Computed values

compound	symmetry	system	theory	remark	result
SrAgZn₂In(010)	Imm2	8.7 Å thick layer	r2SCAN meta-GGA	-	mean density of states in a window of roughly ±0.2 eV centred on EF 0.442 states/eV per atom
Zr₂WVC₄	-	(112̄0) slab, thickness t ≈ 8 Å	HSE12s	-	mean density of states in a window of roughly ±0.2 eV centred on EF 0.264 states/eV per atom
Y₄Rh₂Au	-	(101̄1) slab, ≈12-Å-thick layer with the outermost Y substituted by La, indices in the ordered crystal's lattice basis	DFT (PBEsol)	-	mean density of states in a window of roughly ±0.2 eV centred on EF 0.772 states/eV per atom
PdNi4	C2/m	(001) surface, 10.6 Å film	DFT (PBEsol)	-	mean density of states in a window of roughly ±0.2 eV centred on EF 1.731 states/eV per atom; DOS spin polarization near EF -80.37 %; largest on-site spin moment 0.779 Bohr magnetons
Ir₂CoAl₄	R3̄m	-	BEEF-vdW	-	mean density of states in a window of roughly ±0.2 eV centred on EF 0.559 states/eV per atom
La₆RhSn₂(101̄0)	P6̄2m	14.7 Å thick layer	BLYP	-	mean density of states in a window of roughly ±0.2 eV centred on EF 1.151 states/eV per atom
Zr₄N(110)	Cmce	5.6 Å thick layer	DFT (PBEsol)	-	mean density of states in a window of roughly ±0.2 eV centred on EF 1.042 states/eV per atom
Sc₂PdAg(110)	Fm3̄m	7.0 Å thick layer	r2SCAN+rVV10+SOC	-	mean density of states in a window of roughly ±0.2 eV centred on EF 0.783 states/eV per atom
HfTi₂Si₂	P4/mbm	-	r2SCAN+SOC	-	mean density of states in a window of roughly ±0.2 eV centred on EF 0.720 states/eV per atom
Mg₂Au₉(001)	C2/m	18.7 Å thick layer	r2SCAN meta-GGA	-	mean density of states in a window of roughly ±0.2 eV centred on EF 0.269 states/eV per atom
HfPtPdCu	I-4m2	(100) surface, 5.9 Å film	HSE06 hybrid DFT	-	mean density of states in a window of roughly ±0.2 eV centred on EF 0.625 states/eV per atom
lanthanum monoxide (LaO)	-	(110) slab, thickness ~10 Å, Er replacing the outermost La atoms	DFT (PBEsol)	-	mean density of states in a window of roughly ±0.2 eV centred on EF 1.525 states/eV per atom; DOS spin polarization near EF -53.29 %; largest on-site spin moment 2.364 Bohr magnetons
Sn₃Si₆C	Imm2	-	r2SCAN+SOC	-	mean density of states in a window of roughly ±0.2 eV centred on EF 0.118 states/eV per atom
YbAu3	Pmmn	-	HSE06 hybrid DFT	doubtful	mean density of states in a window of roughly ±0.2 eV centred on EF 0.314 states/eV per atom
Ni₃AgSn₂Sb(010)	Cm	4.1 Å thick layer	r2SCAN meta-GGA	-	mean density of states in a window of roughly ±0.2 eV centred on EF 0.685 states/eV per atom
Ta2AuAl	I4/mmm	(100) surface, 3.9 Å film	vdW-DF3-opt1	-	mean density of states in a window of roughly ±0.2 eV centred on EF 1.064 states/eV per atom
HfBiTe	R3̄m	-	mBEEF	-	mean density of states in a window of roughly ±0.2 eV centred on EF 0.437 states/eV per atom
BaMg2Ga6	Immm	(100) surface, 4.3 Å film	AM05	-	mean density of states in a window of roughly ±0.2 eV centred on EF 0.304 states/eV per atom
VCrIrSi(110)	F4̄3m	4.1 Å thick layer	r2SCAN+SOC	doubtful	mean density of states in a window of roughly ±0.2 eV centred on EF 0.605 states/eV per atom; largest on-site spin moment 3.109 Bohr magnetons; largest magnitude of the atomic orbital moment μL 0.040 Bohr magnetons
Co₄Ni₅	I4/mmm	-	r2SCAN meta-GGA	-	mean density of states in a window of roughly ±0.2 eV centred on EF 0.901 states/eV per atom; DOS spin polarization near EF -70.10 %; largest on-site spin moment 1.973 Bohr magnetons
MgRuIn₂	Cmcm	-	HSE12s	-	mean density of states in a window of roughly ±0.2 eV centred on EF 0.229 states/eV per atom
Ca₃IrIn₃Ge₂(101̄0)	P6̄2m	6.3 Å thick layer	r2SCAN meta-GGA	-	mean density of states in a window of roughly ±0.2 eV centred on EF 0.754 states/eV per atom
Rh₂NiSn(110)	Fm3̄m	4.3 Å thick layer	optPBE-vdW	-	mean density of states in a window of roughly ±0.2 eV centred on EF 1.341 states/eV per atom; DOS spin polarization near EF -44.36 %; largest on-site spin moment 0.793 Bohr magnetons
RuPt₄Pd(110)	P4/mmm	7.7 Å thick layer	DFT-LDA	-	mean density of states in a window of roughly ±0.2 eV centred on EF 1.452 states/eV per atom